W2Pt2C (P-3m1); r²SCAN; magnetic moment 0.00 μB per atom
sodium hexafluorobismuthate (#148); HSE; magnetic moment 0.00 μB per atom
KPt8Si8 (P422); r²SCAN; magnetic moment 0.00 μB per atom
TiAs2O7 (C2/c); r²SCAN; magnetic moment 0.00 μB per atom
Ge3Ta4O16 (I-43m); HSE; magnetic moment 0.00 μB per atom
CuGe12Si16P3 (#1); r²SCAN+rVV10; magnetic moment 0.00 μB per atom
Sc4Sb2O (#139); r²SCAN; magnetic moment 0.00 μB per atom
Cu2CaO4 (#88); r²SCAN+U; magnetic moment 0.00 μB per atom
Sn9CsSe18 (#164); r²SCAN+rVV10; magnetic moment 0.00 μB per atom
Mg3AsN (#194); r²SCAN+rVV10; magnetic moment 0.00 μB per atom
RhCu8La7O16 (#2); r²SCAN; magnetic moment 0.00 μB per atom
AlZnLiAs2 (#115); r²SCAN; magnetic moment 0.00 μB per atom
Ti2Sc2KB6O2 (#164); r²SCAN; magnetic moment 0.00 μB per atom
PtPdCsGe2 (#22); r²SCAN; magnetic moment 0.00 μB per atom
Ruddlesden–Popper In2La2BaO7; HSE; magnetic moment 0.00 μB per atom
Ba3GaN3 (P63/m); r²SCAN; magnetic moment 0.00 μB per atom